First-principles data

We ran DFT (r2SCAN) on La6MnZnN2 [I4/mmm] (-2.4% biaxial strain in the (110) plane) and found that its DOS near EF (about ±0.2 eV) is 0.771 states/eV per atom, its spin polarisation near the Fermi level is -18.84 % and its highest spin moment of any atom is 4.475 μ_B.
When Y2GaC [R-3m] is calculated with r²SCAN+SOC, the DOS near EF (about ±0.2 eV) is 0.743 states/eV per atom and the average vF is 3.225 10⁵ m/s.
When ZrPd3B [Pm-3m] is calculated with rSCAN, the DOS near EF (about ±0.2 eV) is 0.890 states/eV per atom.
We ran DFT (r2SCAN) on Y2Zn4AlGa3 [C222] and found that its DOS near EF (about ±0.2 eV) is 0.208 states/eV per atom.
When IrCuAl2 [Fm-3m] is calculated with vdW-DF3-opt2, the DOS near EF (about ±0.2 eV) is 0.357 states/eV per atom and the average vF is 8.307 10⁵ m/s.
We ran r²SCAN+SOC on Pd3Cu2In [P-6m2] and found that its DOS near EF (about ±0.2 eV) is 0.893 states/eV per atom.
When Hf2NbSe2Te4 [P3m1] (uniaxial strain ε = +1% along [11-20]) is calculated with r²SCAN+D3(BJ)-ATM, the DOS near EF (about ±0.2 eV) is 0.368 states/eV per atom, the energy difference ΔE with respect to the unstrained lattice is 0.656 meV atom⁻¹ and the uniaxial stress (tension positive) is 0.821 GPa.
When YPd2Si2 [I4/mmm] (on the lattice of ZrPd2Si2) is calculated with DFT (r2SCAN), the DOS near EF (about ±0.2 eV) is 0.501 states/eV per atom.